Simulation summary

monoclinic LaSnF$_{7}$ (P2$_{1}$/c, No. 14) | r2SCAN | vibrational free energy at 50 K 47 meV atom⁻¹ | vibrational free energy at 100 K 44 meV atom⁻¹ | vibrational free energy at 200 K 30 meV atom⁻¹ | vibrational free energy at 298 K 6 meV atom⁻¹ | vibrational free energy at 600 K -107 meV atom⁻¹ | vibrational free energy at 1000 K -314 meV atom⁻¹
rhombohedral SrNi$_{3}$(CO$_{3}$)$_{4}$ (R32, No. 155) | r2SCAN+U | vibrational free energy at 50 K 104 meV atom⁻¹ | vibrational free energy at 100 K 103 meV atom⁻¹ | vibrational free energy at 200 K 95 meV atom⁻¹ | vibrational free energy at 298 K 81 meV atom⁻¹ | vibrational free energy at 600 K 9 meV atom⁻¹ | vibrational free energy at 1000 K -136 meV atom⁻¹
Fe$_{2}$AlB$_{2}$ MAB phase | r2SCAN | vibrational free energy at 50 K 77 meV atom⁻¹ | vibrational free energy at 100 K 77 meV atom⁻¹ | vibrational free energy at 200 K 71 meV atom⁻¹ | vibrational free energy at 298 K 59 meV atom⁻¹ | vibrational free energy at 600 K -12 meV atom⁻¹ | vibrational free energy at 1000 K -160 meV atom⁻¹
monoclinic K$_{2}$LiMnO$_{4}$ (C2/m, No. 12) | r2SCAN+U | vibrational free energy at 50 K 60 meV atom⁻¹ | vibrational free energy at 100 K 58 meV atom⁻¹ | vibrational free energy at 200 K 45 meV atom⁻¹ | vibrational free energy at 298 K 24 meV atom⁻¹ | vibrational free energy at 600 K -78 meV atom⁻¹ | vibrational free energy at 1000 K -268 meV atom⁻¹
orthorhombic Sr$_{2}$ZnAsP (Cmc2$_{1}$, No. 36) | r2SCAN+rVV10 | vibrational free energy at 50 K 27 meV atom⁻¹ | vibrational free energy at 100 K 22 meV atom⁻¹ | vibrational free energy at 200 K 0.0 meV atom⁻¹ | vibrational free energy at 298 K -33 meV atom⁻¹ | vibrational free energy at 600 K -178 meV atom⁻¹ | vibrational free energy at 1000 K -430 meV atom⁻¹
KNiAl2(PO4)3·2H2O (C2/c) | r2SCAN+U | vibrational free energy at 50 K 128 meV atom⁻¹ | vibrational free energy at 100 K 127 meV atom⁻¹ | vibrational free energy at 200 K 120 meV atom⁻¹ | vibrational free energy at 298 K 108 meV atom⁻¹ | vibrational free energy at 600 K 42 meV atom⁻¹ | vibrational free energy at 1000 K -93 meV atom⁻¹
monoclinic SrGe$_{2}$F$_{6}$ (C2/c, No. 15) | r2SCAN | vibrational free energy at 50 K 41 meV atom⁻¹ | vibrational free energy at 100 K 36 meV atom⁻¹ | vibrational free energy at 200 K 17 meV atom⁻¹ | vibrational free energy at 298 K -11 meV atom⁻¹ | vibrational free energy at 600 K -140 meV atom⁻¹ | vibrational free energy at 1000 K -368 meV atom⁻¹
triclinic CsH$_{3}$P$_{2}$O$_{6}$ (P$\bar{1}$, No. 2) | r2SCAN | vibrational free energy at 50 K 131 meV atom⁻¹ | vibrational free energy at 100 K 128 meV atom⁻¹ | vibrational free energy at 200 K 117 meV atom⁻¹ | vibrational free energy at 298 K 101 meV atom⁻¹ | vibrational free energy at 600 K 25 meV atom⁻¹ | vibrational free energy at 1000 K -121 meV atom⁻¹
monoclinic gadolinium niobate (P2/c, No. 13) | r2SCAN | vibrational free energy at 50 K 66 meV atom⁻¹ | vibrational free energy at 100 K 65 meV atom⁻¹ | vibrational free energy at 200 K 56 meV atom⁻¹ | vibrational free energy at 298 K 39 meV atom⁻¹ | vibrational free energy at 600 K -48 meV atom⁻¹ | vibrational free energy at 1000 K -218 meV atom⁻¹
monoclinic CaCr$_{2}$Se$_{4}$ (P2/m, No. 10) | r2SCAN | vibrational free energy at 50 K 31 meV atom⁻¹ | vibrational free energy at 100 K 28 meV atom⁻¹ | vibrational free energy at 200 K 10 meV atom⁻¹ | vibrational free energy at 298 K -19 meV atom⁻¹ | vibrational free energy at 600 K -150 meV atom⁻¹ | vibrational free energy at 1000 K -383 meV atom⁻¹
orthorhombic Mn$_{3}$AlB$_{4}$ (Pmmm, No. 47) | r2SCAN | vibrational free energy at 50 K 80 meV atom⁻¹ | vibrational free energy at 100 K 80 meV atom⁻¹ | vibrational free energy at 200 K 74 meV atom⁻¹ | vibrational free energy at 298 K 62 meV atom⁻¹ | vibrational free energy at 600 K -7 meV atom⁻¹ | vibrational free energy at 1000 K -153 meV atom⁻¹
InIrF6 (C2/m) | r2SCAN+rVV10 | vibrational free energy at 50 K 54 meV atom⁻¹ | vibrational free energy at 100 K 51 meV atom⁻¹ | vibrational free energy at 200 K 37 meV atom⁻¹ | vibrational free energy at 298 K 15 meV atom⁻¹ | vibrational free energy at 600 K -90 meV atom⁻¹ | vibrational free energy at 1000 K -287 meV atom⁻¹
trigonal BiGeSbO$_{6}$ (P312, No. 149) | r2SCAN | vibrational free energy at 50 K 69 meV atom⁻¹ | vibrational free energy at 100 K 67 meV atom⁻¹ | vibrational free energy at 200 K 58 meV atom⁻¹ | vibrational free energy at 298 K 41 meV atom⁻¹ | vibrational free energy at 600 K -45 meV atom⁻¹ | vibrational free energy at 1000 K -214 meV atom⁻¹
Mg2Ga2Se5 (P-3m1) | r2SCAN+rVV10 | vibrational free energy at 50 K 31 meV atom⁻¹ | vibrational free energy at 100 K 27 meV atom⁻¹ | vibrational free energy at 200 K 7 meV atom⁻¹ | vibrational free energy at 298 K -24 meV atom⁻¹ | vibrational free energy at 600 K -160 meV atom⁻¹ | vibrational free energy at 1000 K -400 meV atom⁻¹
orthorhombic Ca$_{6}$Co(CN$_{2}$)$_{2}$N$_{3}$ (P2$_{1}$2$_{1}$2, No. 18) | r2SCAN | vibrational free energy at 50 K 76 meV atom⁻¹ | vibrational free energy at 100 K 75 meV atom⁻¹ | vibrational free energy at 200 K 65 meV atom⁻¹ | vibrational free energy at 298 K 48 meV atom⁻¹ | vibrational free energy at 600 K -41 meV atom⁻¹ | vibrational free energy at 1000 K -213 meV atom⁻¹
tetragonal CsKNa$_{2}$Li$_{12}$Si$_{4}$O$_{16}$ (I4/m, No. 87) | r2SCAN | vibrational free energy at 50 K 78 meV atom⁻¹ | vibrational free energy at 100 K 77 meV atom⁻¹ | vibrational free energy at 200 K 69 meV atom⁻¹ | vibrational free energy at 298 K 55 meV atom⁻¹ | vibrational free energy at 600 K -23 meV atom⁻¹ | vibrational free energy at 1000 K -179 meV atom⁻¹